| formula | case | method | remark | log10 of the fractional coverage of physisorbed or chemisorbed intact molecules in equilibrium with the gas at 250 °C, not counting reactions |
|---|---|---|---|---|
| a-SiO2 slab with 4.1 surface OH per nm² | isopropoxodimethylaluminium adsorbed, 10 Pa gas pressure, 1.45 nm² cell | transition-state theory on ωB97M-V//r2SCAN+rVV10 | not checked against measurements; one patch of a glass that a learned potential made; the reference surface relaxed to a lower form; the slab has a lower form | -0.3 |